Simulation summary

CaCuP (space group P6₃/mmc), (101̄1) facet, terminated by Ca over Cu and, on the other side, terminated by Cu over P by r²SCAN => mean E_surf 1.27 J/m^2, average tensile surface stress (τ11 + τ22)/2 0.2 N/m
BiHgN (space group P1̄), (010) facet, terminated by a half layer of N over Bi₂Hg by r²SCAN+rVV10 => mean E_surf 0.080 J/m^2, cleavage energy Ecl 10.0 meV/Å^2, average tensile surface stress (τ11 + τ22)/2 0.0 N/m